{"formula": "Ge", "case": "native Ge interstitial (Geᵢ), at the measured lattice, charge +1, spin 1/2, about Cs symmetry, nucleus: Ge with 4 Ge at 2.44 to 2.45 Å, 5.68 Å from the atom with the most spin, mean of 2 alike", "xc": "DD-PBE0 on HSE06 geometries", "remark": "this charge is never the stable one; the isotropic part lacks core polarization", "isotropic hyperfine coupling A_iso of the ⁷³Ge nucleus [MHz]": -11.4, "⁷³Ge anisotropic hf coupling A_aniso (A∥ = A_iso + 2A_aniso) [MHz]": -1.23}
{"formula": "rutile GeO₂", "case": "vacant Ge site (Va_Ge), charge -2, spin 1, about Ci symmetry, nucleus: Ge with 6 O at 1.85 to 1.90 Å, 1.9 Å from the atom with the most spin, mean of 2 alike", "xc": "HSE", "remark": "the isotropic part lacks core polarization", "isotropic hyperfine coupling A_iso of the ⁷³Ge nucleus [MHz]": 5.86, "⁷³Ge anisotropic hf coupling A_aniso (A∥ = A_iso + 2A_aniso) [MHz]": -0.12}
{"formula": "zinc-blende Si₀.₅Ge₀.₅", "case": "F-vacancy pair (Fᵢ–Va_Ge), an ordered alloy, charge -2, spin 1/2, about Cs symmetry, nucleus: Ge with 3 Si at 2.39 to 2.45 Å, with the most spin, mean of 2 alike", "xc": "r2SCAN on HSE06 geometries", "remark": "the isotropic part lacks core polarization", "isotropic hyperfine coupling A_iso of the ⁷³Ge nucleus [MHz]": -199, "⁷³Ge anisotropic hf coupling A_aniso (A∥ = A_iso + 2A_aniso) [MHz]": -9.03}